Simulation summary

Pt<sub>31</sub>WS<sub>32</sub> (space group Imm2, no. 44) by r2SCAN meta-GGA → largest site-resolved magnetic moment 1.91 Bohr magnetons, μ<sub>0M</sub> 0.00 T, energy change from FM to the most stable non-FM ordering -2 meV per magnetic atom
MnNb<sub>3</sub>Se<sub>8</sub> (space group P6<sub>3</sub>/mmc, no. 194) by r²SCAN+rVV10 → largest site-resolved magnetic moment 2.97 Bohr magnetons, μ<sub>0M</sub> 0.00 T, energy change from FM to the most stable non-FM ordering -16.4 meV per magnetic atom
Zr2Fe3Al (space group P63/mmc) by r²SCAN+rVV10 → largest site-resolved magnetic moment 2.30 Bohr magnetons, μ<sub>0M</sub> 0.00 T, spin polarization ratio at the Fermi energy (absolute value) 0.00 %, energy change from FM to the most stable non-FM ordering -14 meV per magnetic atom
Ni2Se (space group Cmcm) by r2SCAN meta-GGA (remark: the magnetic order is undecided) → largest site-resolved magnetic moment 0.57 Bohr magnetons, μ<sub>0M</sub> 0.00 T, spin polarization ratio at the Fermi energy (absolute value) 0.00 %, energy change from FM to the most stable non-FM ordering -1 meV per magnetic atom
ScMn<sub>2</sub>B<sub>2</sub> (space group I4/mmm, no. 139) by r2SCAN meta-GGA → largest site-resolved magnetic moment 2.44 Bohr magnetons, μ<sub>0M</sub> 0.00 T, spin polarization ratio at the Fermi energy (absolute value) 0.00 %, energy change from FM to the most stable non-FM ordering -184 meV per magnetic atom
ScCo<sub>3</sub>C (space group Pm-3m, no. 221) by r2SCAN meta-GGA → largest site-resolved magnetic moment 1.25 Bohr magnetons, μ<sub>0M</sub> 0.67 T, spin polarization ratio at the Fermi energy (absolute value) 28 %, energy change from FM to the most stable non-FM ordering 23 meV per magnetic atom
orthorhombic thulium chromite by r²SCAN+U (remark: 4f moments left out) → largest site-resolved magnetic moment 2.37 Bohr magnetons, μ<sub>0M</sub> 0.00 T, energy change from FM to the most stable non-FM ordering -20 meV per magnetic atom [experimental value: ordered moment = 2.58 μB (for Cr, 4.2 K)]
Bi<sub>7</sub>Al<sub>8</sub>Mo(BO<sub>3</sub>)<sub>16</sub> (space group C2, no. 5) by r2SCAN meta-GGA (remark: the magnetic order is undecided) → largest site-resolved magnetic moment 1.50 Bohr magnetons, μ<sub>0M</sub> 0.03 T, energy change from FM to the most stable non-FM ordering 0.0 meV per magnetic atom
TlCr<sub>3</sub>O<sub>8</sub> (space group C2/m, no. 12) by HSE06 hybrid DFT → largest site-resolved magnetic moment 2.37 Bohr magnetons, μ<sub>0M</sub> 0.00 T, energy change from FM to the most stable non-FM ordering -7 meV per magnetic atom
Y<sub>2</sub>AlVO<sub>6</sub> (space group P2<sub>1</sub>/c, no. 14) by r2SCAN meta-GGA (remark: the magnetic order is undecided) → largest site-resolved magnetic moment 1.49 Bohr magnetons, μ<sub>0M</sub> 0.22 T, energy change from FM to the most stable non-FM ordering -1 meV per magnetic atom
NiIn<sub>7</sub>Si<sub>4</sub>F<sub>24</sub> (space group P-42m, no. 111) by PBE0 (remark: the magnetic order is undecided) → largest site-resolved magnetic moment 0.98 Bohr magnetons, μ<sub>0M</sub> 0.02 T, energy change from FM to the most stable non-FM ordering 0.0 meV per magnetic atom
ScHfN (space group P3m1) by r2SCAN meta-GGA (remark: the magnetic order is undecided) → largest site-resolved magnetic moment 0.11 Bohr magnetons, μ<sub>0M</sub> 0.08 T, spin polarization ratio at the Fermi energy (absolute value) 55 %